Calculated properties

The complex formed by a F dopant on an O site and a Si vacancy in zircon-type O4SiZr (charge 0, spin 1/2, about Cs symmetry, nucleus: F with 2 Zr at 2.04 to 2.24 Å, part of the defect, 2.65 Å from the atom with the most spin) was studied in DD-PBE0 on HSE06 geometries, where its a_iso(¹⁹F) equals -7.42 MHz, its ¹⁹F dipolar hyperfine coupling T (A∥ = A_iso + 2T) equals 2.17 MHz and its site spin magnetisation (Voronoi-cell integration) equals 0.000 electrons.